{"compound": "c-Si", "system": "V_Si–Sn_Si center, charge -1, spin 1/2, about C2h symmetry, nucleus: Si with 3 Si at 2.34 to 2.40 Å and 1 Sn at 2.84 Å, with the most spin, mean of 4 alike", "method": "DD-PBE0 on HSE06 geometries", "remark": "sensitive to the k-mesh", "spin-up minus spin-down electron count in the atom's Voronoi cell [electrons]": 0.146}
{"compound": "4H-SiC", "system": "V_Si–V_C center, 4H polytype, charge 0, spin 1, on the hexagonal site of Si and the quasi-cubic site of C, about Cs symmetry, nucleus: Si with 4 C at 1.83 to 1.91 Å, 1.83 Å from the atom with the most spin, mean of 2 alike, the 2nd highest in isotropic coupling's size of 3 such", "method": "PBEsol on HSE06 geometries", "remark": "the ground state is unsure", "spin-up minus spin-down electron count in the atom's Voronoi cell [electrons]": 0.008}
{"compound": "monoclinic HfO2", "space_group": "#14", "system": "B_Hf defect, charge 0, spin 1/2, about C1 symmetry, nucleus: Hf with 7 O at 2.02 to 2.35 Å, 2.11 Å from the atom with the most spin", "method": "r2SCAN on HSE06 geometries", "spin-up minus spin-down electron count in the atom's Voronoi cell [electrons]": -0.013}